First-principles data

Mn2LiB7 (#6); r²SCAN; density ρ: 4.23 g cm⁻³; formation energy ΔEcp relative to the most competing phases: 304 meV/atom; energy of cohesion: 5.15 eV atom⁻¹; electronic DOS g(EF): 0.12 per eV per atom
In7Se2S7 (#156); r²SCAN+rVV10; formation energy per atom: -0.7 eV atom⁻¹
AlZn2AgO4 (#121); r²SCAN; atomic volume: 12 Å^3/atom
ZnHgTe2 (#122); r²SCAN; magnetic moment: 0.0 μB/atom